crystal; symmetry; theory; electrical conductivity per relaxation time σ/τ of the undoped material in its most conductive direction at 600 K [×10¹⁸ per Ω m s]; electrical conductivity per relaxation time σ/τ of the undoped material in its most conductive direction at 900 K [×10¹⁸ per Ω m s]; intrinsic conductivity per relaxation time σ/τ at 600 K along the second most conductive axis [×10¹⁸ per Ω m s]; intrinsic conductivity per relaxation time σ/τ at 900 K along the second most conductive axis [×10¹⁸ per Ω m s]; smallest eigenvalue of the σ/τ tensor at zero doping and 600 K [×10¹⁸ per Ω m s]; smallest eigenvalue of the σ/τ tensor at zero doping and 900 K [×10¹⁸ per Ω m s]
Al₃AsTe₃; Cm; HSE06 + spin-orbit coupling; 0.00025; 0.018; 0.00021; 0.014; 6.1e-05; 0.0041